First-principles data

crystal	symmetry	method	result
TiV2O6	Cm	r²SCAN+U+rVV10	volume 10.8 Å³/atom
ordered TiGe₀.₅Si₁.₅	Pmmn	r²SCAN	shear modulus 105 GPa; Young's modulus 247 GPa